Calculated properties

According to r²SCAN+rVV10, the lead sulfide PbS₂ [P3̄m1] has a net moment of 0.00 μB per atom.
At the r2SCAN meta-GGA level, Pt4Si [Pbcm] shows a net moment of 0.00 μB per atom.
At the r2SCAN meta-GGA level, Sc2Au [Pnma] shows a net moment of 0.00 μB per atom.
According to r2SCAN meta-GGA, Mg2ZnSe2S [Cmc21] has a net moment of 0.00 μB per atom.